{"formula": "ordered MoS0.5Se1.5", "case": "two-dimensional crystal, both in-plane lattice constants changed by -0.8%", "xc": "GFN1-xTB (tight binding)", "remark": "doubtful", "hole conductivity effective mass (directional harmonic mean) [m0]": 2.365}
{"formula": "ordered Zn2Sn0.5Si0.5O4", "sg": "C2/m, No. 12", "xc": "LAK", "remark": "doubtful", "hole conductivity effective mass (directional harmonic mean) [m0]": 2.207}
{"formula": "ordered Al0.5In1.5O3", "sg": "R3, No. 146", "xc": "PBE", "remark": "doubtful", "hole conductivity effective mass (directional harmonic mean) [m0]": 2.717}
{"formula": "ordered Ge2.5Si0.5N4", "sg": "I-4, No. 82", "xc": "r²SCAN+D3(BJ)", "remark": "doubtful", "hole conductivity effective mass (directional harmonic mean) [m0]": 1.447}